DFT results

α-quartz SiO₂(0001) surface with 9.7 F atoms/nm², etch step (*O)SiF3 + *Si-F → *O-*Si + SiF4(g) (SiF4 leaving, with a neighbour's F; once the site has reacted with 1 HF), cell area 1.44 nm² by transition-state theory on RPBE//r2SCAN+rVV10 (remark: r2SCAN+rVV10 missed its lab check on barriers) -> log (base 10) of the elementary rate constant for barrier crossing, in 1/s, at a temperature of 25 °C -38.6, log (base 10) of the elementary rate constant for barrier crossing, in 1/s, at a temperature of 250 °C -17.1, log (base 10) of the elementary rate constant for barrier crossing, in 1/s, at a temperature of 600 °C -5.6